Simulation summary

According to PET-MAD-S 1.6 (machine-learned potential), AlIn3N4 (space group P-43m) (+1% isotropic strain within the (001) plane) has an E_strained − E_unstrained of 1.537 meV atom⁻¹ and a ⟨σ∥⟩ (tension positive) of 1.707 GPa.

At the r2SCAN level, VCsOBrCl3 (space group P1) (+1% isotropic strain within the (100) plane) shows an E_strained − E_unstrained of 0.224 meV atom⁻¹ and a ⟨σ∥⟩ (tension positive) of 0.125 GPa.

At the rVV10 level, TiNBr (space group R-3m) (-3% uniaxial deformation along [11-20]) shows an E_strained − E_unstrained of 6.257 meV atom⁻¹ and a σ (uniaxial, tension positive) of -4.106 GPa.

At the MACE-MPA-0 (machine-learned potential) level, CoNi5 (space group P4/mmm) (+1.6% uniaxial strain along [110], other dimensions held) shows an E_strained − E_unstrained of 2.481 meV atom⁻¹ and a σ (uniaxial, tension positive) of 4.466 GPa.

According to optB88-vdW, Be2Zn2TeSe3 (space group Pm) (+2% biaxial strain in the (100) plane) has an E_strained − E_unstrained of 7.020 meV atom⁻¹ and a ⟨σ∥⟩ (tension positive) of 2.528 GPa.

According to TPSS, In2BP3 (space group I-4m2) (+1.5% uniaxial deformation along [001]) has an E_strained − E_unstrained of 1.474 meV atom⁻¹ and a σ (uniaxial, tension positive) of 1.646 GPa.

According to PBEsol, InAuS2 (space group R-3m) (+2% uniaxial deformation along [0001]) has an E_strained − E_unstrained of 5.504 meV atom⁻¹ and a σ (uniaxial, tension positive) of 3.830 GPa.

According to r2SCAN, ZnCd2MgO4 (space group R3m) (+5.4% [0001]/[11-20] shear strain) has an E_strained − E_unstrained of 1.674 meV atom⁻¹ and a shear component of the stress tensor of 0.717 GPa.

According to PBEsol, orthorhombic AlAgO2 (+3.6% [001]/[010] shear strain) has an E_strained − E_unstrained of 1.561 meV atom⁻¹ and a shear component of the stress tensor of 1.107 GPa.

According to PBEsol+D3(BJ), cubic MgO2 (-1.5% (001) biaxial strain, out-of-plane dimension fixed) has an E_strained − E_unstrained of 4.711 meV atom⁻¹ and a ⟨σ∥⟩ (tension positive) of -5.631 GPa.

According to r2SCAN, GeSi2C3 (space group Cm) (+1% isotropic strain within the (001) plane) has an E_strained − E_unstrained of 3.183 meV atom⁻¹ and a ⟨σ∥⟩ (tension positive) of 4.529 GPa.

At the PBEsol level, wurtzite BeS (space group P63mc) (-1.5% biaxial strain in the (11-20) plane) shows an E_strained − E_unstrained of 4.768 meV atom⁻¹ and a ⟨σ∥⟩ (tension positive) of -3.402 GPa.